First-principles data

Crystal, Space group, Case, Functional, Result
C2MnNb, "Amm2, #38", -, DFT-r2SCAN, net spin moment 0.64 μB per atom
As3In8Sb5, "Pm, #6", -, DFT (LDA), atomic volume 31.3 Å³ per atom
BaOPbS, "R3m, #160", +1% uniaxial strain parallel to [0001], DFT-PBE, atomic volume 25.2 Å³ per atom
Cu, Fm-3m, -0.8% uniaxial strain along [110], DFT-PBE, average DOS within approximately ±0.2 eV of the Fermi level 0.297 states/eV per atom; average vF 10.92 10⁵ m/s; total energy per atom referenced to zero strain 0.368 meV atom⁻¹; uniaxial stress σ (positive in tension) -1.210 GPa